Computed values

| Crystal | Symmetry | System | Method | Remark | Result | measured |
|---|---|---|---|---|---|---|
| β-Si₃N₄(0001) | - | 7.3-Å-thick slab | GGA-PBE | - | surface energy 2.68 J/m2 | Si3N4 (phase not stated): mean surface energy = 1.8 J/m² (clean powder) |
| SnSiO₄ | No. 20 | neutral silicon vacancy, 24 atoms/cell | GGA-PBE | doubtful | largest local spin magnetic moment μ_spin 0.865 μB | - |
| InGa₂Al₂P₅ | No. 44 | - | GGA-PBEsol | without LO-TO splitting | highest-frequency Γ mode without LO–TO splitting 446 cm^-1 | - |
| Ge₄SSe₃ | No. 6 | boron substitutional on germanium (site 3 of 4), 1-in-16 replacement | r²SCAN+rVV10 | - | unit-cell parameter a 4.556 angstrom; unit-cell edge length b 3.703 angstrom; lattice parameter c 10.82 angstrom; doped-site bond distance d_avg, averaged over the 3 nearest neighbours 2.021 angstrom; change in cell volume per atom -0.684 % | - |
| Na₂Be₃S₄ | No. 187 | neutral interstitial oxygen, 27-atom cell, chemical potentials of the pure elements | PBEsol+D3(BJ) | doubtful: it includes the strain energy of another functional's geometry | defect formation enthalpy ΔHf -2.32 eV | - |
| Sn₂Ge₅Si | No. 160 | bismuth substitutional on tin (next to 4 Ge), Bi doping level: 12.5% | r²SCAN+SOC | - | density of states within about 0.4 eV of the Fermi energy 0.117 states/eV per atom | - |
| InAlN2 | Pna21 | (100) surface, 14.3 Å film | HSE06@PBE | - | computed Eg 2.14 eV | Al0.5In0.5N (alloy, wurtzite, P63mc): optical gap = 2.56 eV (film, sputtered on sapphire, degenerate n-type 10^20-10^21 cm-3, Burstein-Moss shifted) |
| alpha-Co(0001) | No. 194 | 7.9-Å-thick slab | GGA-PBEsol | - | nearest-neighbor distance averaged over all atoms 2.387 angstrom; slab thickness d between the centres of the outermost atoms 5.882 angstrom; closest atom–atom distance 2.387 angstrom | - |